Computed values

## Pt₆FeTa₂ (space group C2/m)
DFT (r2SCAN) results
EFG asymmetry parameter η at the Ta site: 0.61

## CrInScCl₆ (space group C2)
r2SCAN+U+rVV10 results
magnetic ordering (Curie) temperature: 2.4 K
mean-field critical temperature: 3.5 K
energy width of the spin-wave spectrum: 0.93 meV
magnon stiffness constant D: 2.7 meV Å²
exchange constant A: 0.02 pJ/m

## Rb3OsH7 (space group Fmm2)
DFT (r2SCAN) results
electric field gradient Vzz at Os: -14.0 ×10²¹ V/m²
EFG asymmetry parameter η at the Os site: 0.10
size of the Os NMR quadrupolar coupling CQ: 291 MHz
highest nuclear quadrupole resonance frequency of osmium: 146 MHz

## Au₂La₂Si₃ (space group Cmcm), Au-197 Moessbauer spectrometry
DFT (r2SCAN) results
Au Mössbauer ΔEQ: 1.24 mm/s
electric field gradient Vzz at Au: 10.2 ×10²¹ V/m²
EFG asymmetry parameter η at the Au site: 1